First-principles data

We ran revTPSS on CoNi3CuAl5 in P4mm and found that its net magnetic moment μ is 0.05 Bohr magnetons per atom.

We ran DFT-PBE on FeCoGa2 in P4/mmm (-3.6% uniaxial strain along [110], other dimensions held) and found that its net magnetic moment μ is 0.10 Bohr magnetons per atom.

When AsNi2SbO6 in R3m (on the lattice of AsMn2SbO6) is calculated with DFT-PBEsol, the net magnetic moment μ is 0.20 Bohr magnetons per atom.

When CoCu4 in R-3m is calculated with DFT-PBEsol, the net magnetic moment μ is 0.32 Bohr magnetons per atom.

We ran DFT (r2SCAN) on CdNiF4 in I4/mcm and found that its net magnetic moment μ is 0.33 Bohr magnetons per atom.

We ran PBE+U on Rb3B2V3O12 in P31m and found that its net magnetic moment μ is 0.00 Bohr magnetons per atom.

When KV4Co3O12 in R-3 is calculated with DFT (r2SCAN), the net magnetic moment μ is 0.60 Bohr magnetons per atom.

We ran DFT-PBE on Ni3Os in I4/mmm (on the lattice of Ni3Fe) and found that its net magnetic moment μ is 0.00 Bohr magnetons per atom.

We ran PBE+U on Li4Mn5Fe3O16 in Cm and found that its net magnetic moment μ is 1.11 Bohr magnetons per atom.

When NiAs-type chromium monotelluride (+1% uniaxial strain along [11-20]) is calculated with DFT-PBEsol, the net magnetic moment μ is 1.70 Bohr magnetons per atom. Experimentally, unstrained CrTe (P63/mmc) has a saturation moment per atom of 1.2 μB.

We ran DFT-PBE on V3Mn3Ga2N2 in P-4m2 (-1.5% biaxial strain in the (110) plane, other dimensions held) and found that its net magnetic moment μ is 0.36 Bohr magnetons per atom.

We ran PBE+D4 on CuGaO2 in Cmmm (started as Cmmm (form 1)) and found that its net magnetic moment μ is 0.02 Bohr magnetons per atom.

When Ti2RuFeO6 in R3 is calculated with DFT-PBE, the net magnetic moment μ is 0.40 Bohr magnetons per atom.

When RbZrFeAs2 in I-4m2 (spins ferromagnetic) is calculated with DFT (LDA), the net magnetic moment μ is 0.59 Bohr magnetons per atom.

We ran DFT-PBE on Co in Im-3m and found that its net magnetic moment μ is 1.75 Bohr magnetons per atom. As measured, it has a saturation moment per atom of 1.41 μB (bcc).

We ran LAK on La3TiAl2O9 in Cmmm and found that its net magnetic moment μ is 0.07 Bohr magnetons per atom.